First-principles data

HSE06 on r2SCAN geometries run on InGaZnO4 in the amorphous phase, In atom (bonded to 5 O; 3.55 Å from the defect) at an O vacancy holding one H (charge -1; as H on metal; the missing O was bonded to 2 In, 1 Ga and 1 Zn; nearest metals In at 2.1 Å, Ga at 2.1 Å, Zn at 2.2 Å, In at 2.3 Å and Zn at 3.3 Å) (remark: such values missed their lab check, which had only other elements; a learned potential made the glass; it may ionize in a larger cell; metals trap two of the electrons, and in HSE06 such forms are almost never as stable as charge +1; the sign means little, as η is near 1) finished: ¹¹⁵In quadrupolar coupling constant C_Q = 225 MHz